Simulation summary

cubic SnAgLi$_{2}$ (F$\bar{4}$3m), single-crystalline, (110) top surface, in-plane current with I ⟂ [1$\bar{1}$0], specularity parameter p = 0 at all surfaces
functional: r2SCAN + a Boltzmann size-effect model
remark: not checked against measurements; its bulk resistivity comes from a calculation that missed its lab check
square-wire resistivity at 295 K (5 nm wide): 32.0 μΩ cm
square-wire resistivity at 295 K (10 nm wide): 20.7 μΩ cm
square-wire resistivity at 295 K (20 nm wide): 14.8 μΩ cm

aqueous half-reaction [Mn(OH)3(H2O)3] + H⁺ + e⁻ ⇌ [Mn(OH)2(H2O)3] + H2O
functional: ωB97M-V/SMD//B3LYP-D4 with no outer waters
remark: this method missed its lab check; the method's mean absolute error on like measurements is 0.49 V
standard reduction potential vs SHE: 0.72 V

one Ni atom on free-standing monolayer 1H-MoTe2 with two Te vacancies, one in each face and as close as they can be
functional: RPBE on r2SCAN+rVV10 geometries
remark: the same calculation in r2SCAN+rVV10 missed its lab check
binding energy (at its deepest site, against the free atom, positive if bound): 3.32 eV
energy relative to the free atom (at the transition state for passing through): -2.54 eV

Σ5 (430)/(100)[001] asymmetric tilt grain boundary in diamond-cubic Ge
functional: GGA-PBEsol
remark: not checked against measurements
work of separation: 1.82 J/m²

the reaction AlH2(N(CH3)2)* → AlH(N(CH3)2)* + H* on Al/Ni-terminated NiAl(110)
functional: r2SCAN+rVV10//rev-vdW-DF2
remark: the same calculation in rev-vdW-DF2 missed its lab check
activation barrier from the adsorbed reactant: 0.14 eV
energy of the transition state relative to the gas-phase reactant: -2.64 eV

nitrogen substituting for oxygen in amorphous gallium zinc oxide with Ga:Zn = 1:1, on O site, pre-defect bond distances 1.89 Å to Ga and 1.94/1.97/2.05 Å to Zn, E$_{C}$ − E$_{F}$ = 0, w.r.t. ½N$_{2}$ and ½O$_{2}$
functional: r²SCAN
remark: a learned potential made the glass; not checked against measurements, and a related check on crystals missed; one site in one model
formation energy (charge +1): 5.92 eV
formation energy (charge -1): 3.36 eV

an isolated pair of neutral C and Ar atoms, lowest electronic state found, spin-unrestricted
functional: scalar-relativistic r2SCAN
expectation value of S² (2.4 Å apart): 2.01

Cl/GaAs(110) with 17.7 Cl atoms nm⁻² adsorbed on the originally clean surface, periodic surface cell, 1.35 nm² in area
functional: r2SCAN+rVV10
remark: a rebuilt layer, which a real surface needn't reach; from a provisional projection
mean Cl-Ga ICOHP (added Cl bonded to 1 Ga): -6.63 eV
mean Cl-Ga bond order ICOBI (added Cl bonded to 1 Ga): 0.88